Simulation summary

NiPt7Cu (Imm2, no. 44) was studied in r2SCAN meta-GGA, where its volume equals 14.5 Å³ per atom.